Computed values

In the lab, WP (MnP-type, Pnma) shows a density of 12.3 g/cm³.
Task: estimate the DFT (r2SCAN) result for WP [I41md].
Answer: theoretical density 12.35 g/cm^3, decomposition energy (negative if stable) 14 meV atom⁻¹, energy of cohesion 6.09 eV per atom and Fermi-level density of states 0.47 per eV per atom

Q: What does DFT (r2SCAN) give for LiAlGeSi6As2 [P3m1]?
A: The theoretical density is 3.05 g/cm^3, the decomposition energy (negative if stable) is 46 meV atom⁻¹ and the energy of cohesion is 4.08 eV per atom.

Q: What does phonons alone in r2SCAN, at 300 K give for Mg3Al13O2 [P-3m1] (spin-orbit: if heavy)?
A: The resistivity due to electron-phonon scattering at 300 K is 7.63 μΩ cm and the r2SCAN electron mean free path at 300 K, including any spin-orbit correction is 13.1 nm.

Task: estimate the DFT (r2SCAN) result for Sc2Mg3Ti2B12N [R3m].
Answer: shear modulus μ 161 GPa and Young's modulus (Y) 377 GPa